Hf(NH2)3F + NH3 → Hf(NH2)4 + HF (gas-phase protonolysis) / ωB97X-D3(BJ) / ΔSr(T = 298 K, P = 1 bar) -0.2 J/(mol K) / ΔZPE of reaction -7.7 kJ/mol
Ta(CH3)3(OH)Cl + H2O → Ta(CH3)3(OH)2 + HCl (gas-phase protonolysis) / ωB97X-D3(BJ) / ΔSr(T = 298 K, P = 1 bar) 6.8 J/(mol K) / ΔZPE of reaction -8.8 kJ/mol
gas-phase reaction Si(CH3)2(N(CH3)2)2 + Si(OH)3(Si(OH)3) → Si(CH3)2(N(CH3)2)(Si(OH)3) + Si(OH)3(N(CH3)2), second reactant: a molecular model of an oxygen vacancy, which is an Si-Si bond; surface modeled: silica / ωB97X-D3(BJ) / ΔSr(T = 298 K, P = 1 bar) 10.8 J/(mol K) / ΔZPE of reaction 1.1 kJ/mol
gas-phase reaction between Si(OCH3)4 and CH3 yielding Si(OCH2)(OCH3)3 and CH4 by abstraction / ωB97X-D3(BJ) / ΔSr(T = 298 K, P = 1 bar) 6.6 J/(mol K) / ΔZPE of reaction 2.1 kJ/mol
ligand-exchange pathway from Pt(CH2CHCH2)2 + Ga(CH3)3 to Pt(CH2CHCH2)(CH3) + Ga(CH2CHCH2)(CH3)2 in the gas phase / ωB97X-D3(BJ) / ΔSr(T = 298 K, P = 1 bar) 46.8 J/(mol K) / ΔZPE of reaction -2.8 kJ/mol
gas-phase abstraction Cu(hfac)(vtms) + CH3 → Cu(Si(CH2)(CH3)2(CHCH2))(hfac) + CH4, hfac: hexafluoroacetylacetonate, vtms: vinyltrimethylsilane, SiC5H12 / ωB97X-D3(BJ) / ΔSr(T = 298 K, P = 1 bar) -2.6 J/(mol K) / ΔZPE of reaction 7.0 kJ/mol
the gas-phase abstraction Ru(CH2CHCH2)2(cod) + H → Ru(cyclo[CH2CH2CHCHCH2CHCHCH])(CH2CHCH2)2 + H2, cod: 1,5-cyclooctadiene / ωB97X-D3(BJ) / ΔSr(T = 298 K, P = 1 bar) 43.0 J/(mol K) / ΔZPE of reaction -13.7 kJ/mol
gas-phase protolysis Pt(MeCp)(CH3)Cl2 + HCl → Pt(MeCp)Cl3 + CH4 / ωB97X-D3(BJ) / ΔSr(T = 298 K, P = 1 bar) -7.5 J/(mol K) / ΔZPE of reaction 5.1 kJ/mol
Al(CH3)(OH)2 + H2O → Al(OH)3 + CH4 (gas-phase protonolysis) / ωB97X-D3(BJ) / ΔSr(T = 298 K, P = 1 bar) -30.9 J/(mol K) / ΔZPE of reaction 4.3 kJ/mol
gas-phase reaction Sc(OMe)3 + NH3 → Sc(NH2)(OMe)2 + MeOH / PBE0-D3(BJ) (remark: not checked against measurements) / reaction entropy change at 298 K, 1 bar 16 J/(mol K)
gas-phase ligand exchange TaH3Cp2 + Zn(C2H5)2 → TaH2(C2H5)Cp2 + ZnH(C2H5) / ωB97X-D3(BJ) / ΔSr(T = 298 K, P = 1 bar) -20.5 J/(mol K) / ΔZPE of reaction 1.2 kJ/mol
SiCl(CH3)3 + PH3 → CH3Si(CH3)2PH2 + HCl (gas-phase protonolysis) / ωB97X-D3(BJ) / ΔSr(T = 298 K, P = 1 bar) 5.1 J/(mol K) / ΔZPE of reaction -2.6 kJ/mol
the gas-phase insertion AlH(CH3)2 + SiHCl → AlH(SiHClCH3)(CH3) / ωB97X-D3(BJ) (remark: an atom bridges the metal and another atom in the product) / ΔSr(T = 298 K, P = 1 bar) -170.9 J/(mol K) / ΔZPE of reaction 14.9 kJ/mol
BI(CH3)2 + HI → BI2CH3 + CH4 (gas-phase protonolysis) / ωB97X-D3(BJ) / ΔSr(T = 298 K, P = 1 bar) -7.6 J/(mol K) / ΔZPE of reaction 8.3 kJ/mol
the gas-phase ligand exchange IrCl3 + AlI3 → IrCl2I + AlClI2 / ωB97X-D3(BJ) / ΔSr(T = 298 K, P = 1 bar) 8.9 J/(mol K) / ΔZPE of reaction 0.3 kJ/mol
vapor-phase protolysis WOF4 + HN(CH3)2 -> WO(N(CH3)2)F3 + HF / ωB97X-D3(BJ) / ΔSr(T = 298 K, P = 1 bar) -11.3 J/(mol K) / ΔZPE of reaction -9.1 kJ/mol
vapor-phase protolysis VOCl3 + (CH3)3CNH2 -> VO((CH3)3CNH)Cl2 + HCl / ωB97X-D3(BJ) / ΔSr(T = 298 K, P = 1 bar) -23.1 J/(mol K) / ΔZPE of reaction -11.3 kJ/mol
the gas-phase ligand exchange Rh(acac)(cod) + SiH(CH3)3 → RhH(cod) + Si(CH3)3(OC(CH3)(CHC(CH3)(O))), acac: acetylacetonate, cod: 1,5-cyclooctadiene / ωB97X-D3(BJ) / ΔSr(T = 298 K, P = 1 bar) 42.8 J/(mol K) / ΔZPE of reaction -5.0 kJ/mol
gas-phase ligand exchange PtH2(CH3)Cp + SiH4 → PtH3Cp + SiH3CH3 / ωB97X-D3(BJ) / ΔSr(T = 298 K, P = 1 bar) 28.8 J/(mol K) / ΔZPE of reaction 1.2 kJ/mol
gas-phase reaction between SiCl(CH3)3 and SiCl3 yielding Si(CH3)3 and SiCl4 by abstraction / ωB97X-D3(BJ) / ΔSr(T = 298 K, P = 1 bar) -13.7 J/(mol K) / ΔZPE of reaction -1.3 kJ/mol